DFT results

CuIn$_{3}$As$_{2}$Se$_{2}$ in P$\bar{4}$m2, No. 115 | PET-MAD-S 1.6 (machine-learned potential) | volume 26.4 Å³/atom